Simulation summary

We ran Boltzmann equation in r²SCAN on PdSnF6 [R-3] and found that its wave-like tunneling fraction of the lattice thermal conductivity at 300 K from the Boltzmann transport equation with r2SCAN is 5.29 % and its r2SCAN Boltzmann-equation mean phonon linewidth relative to frequency at 300 K is 3.31 %.
We ran DFT (r2SCAN) on CuZr4S8 [P3m1] and found that its minimum principal-axis plasma energy ħω_p,min is 0.95 eV, its median-to-maximum ratio of the plasma frequencies along the three principal axes is 1, its solar absorption efficiency of a flat surface is 70 %, its visible light transmission (VLT) at 10 nm film thickness is 41 %, its negative of the ratio of the real to the imaginary part of the permittivity at 633 nm is 0.00 and its R at 633 nm is 36 %.
When ordered InSb0.75P0.25 [P-43m] is calculated with r²SCAN+rVV10, the shear modulus μ is 24 GPa and the elastic modulus (E) is 63 GPa.
We ran DFT-PBEsol on Al4Pt2Co [R-3m] and found that its V/N is 14.5 Å3/atom.
We ran DFT (r2SCAN) on Y4N3 [R-3m] and found that its largest atomic magnetic moment is 0.08 μB, its magnetization is 0.00 T and its modulus of the electron spin polarization P(E_F) is 0.00 %.
We ran DFT (r2SCAN) on the (331) surface plane of Mg23Ba6 [Fm-3m] and found that its surface energy is 0.67 J/m^2.
When the (111) surface plane of Ag6CaGe2 [P4/mmm] is calculated with r²SCAN+rVV10 (remark: perhaps lowered by a distortion), the surface energy is 1.09 J/m^2.
When Ge2Te3 [R-3m] is calculated with HSE06 with spin-orbit coupling, the bandgap calculated using HSE06 with SOC is 0.00 eV, the E_inv (HSE06, negative for inverted bands) is -0.72 eV and the topological gap (HSE06) is 0.00 eV.
We ran DFT (r2SCAN) on SrSc2F8 [C2/m] and found that its aa component of the lattice thermal conductivity tensor at 300 K (BTE with r2SCAN force constants) is 3.38 W/(m K), its BTE-calculated b-direction phonon thermal conductivity κ_ph at 300 K in r2SCAN is 2.69 W/(m K), its c-axis lattice thermal conductivity at 300 K from the Boltzmann transport equation with r2SCAN is 3.47 W/(m K), its r2SCAN BTE mean free path Λ_50 at 50% thermal conductivity accumulation at 300 K is 4.3 nm, its lattice contribution to the thermal conductivity at 300 K (directional average, single isotope per element, r2SCAN + BTE) is 3.11 W/(m K) and its τ_4ph⁻¹/τ_tot⁻¹ for heat-carrying modes (r2SCAN-BTE, T = 300 K) is 10.0 %.
We ran r²SCAN+rVV10 on Mo13Ti3 [C2/m] and found that its crystallographic density D_x is 9.32 g/cc, its formation energy with respect to competing phases is 0 meV per atom, its energy of cohesion is 5.93 eV atom⁻¹ and its total DOS at the Fermi energy is 0.49 per eV per atom.
When La3Cu2Sn7 [Cmmm] is calculated with DFT (r2SCAN), the shear modulus μ is 29 GPa and the elastic modulus (E) is 76 GPa.
When SnCrCuS4 [Imma] is calculated with DFT (r2SCAN), the net magnetic moment μ is 0.00 Bohr magnetons per atom.